LDA gives the (100) surface of CaMgGe (Pnma) (7.4 Å film) (remark: doubtful) a work function Φ of 1.6 eV.

r2SCAN gives the (100) surface of Cd5HgTe6 (C2) (13.8 Å film) a VBM depth below vacuum of 5.4 eV.

SOGGA predicts that the neutral V_Ti defect in hexagonal Al3IrTi2 (P6_3/mmc, No. 194) (36-atom cell, from the pure elements) (remark: doubtful) has an E_form of 3.1 eV.

HSE06 gives a neutral S-on-Tl antisite in NaTlS3 (Cm) (30-atom cell) a theoretical largest energy gap near the Fermi level of 1.595 eV and a theoretical HOMO-LUMO gap of 0.000 eV.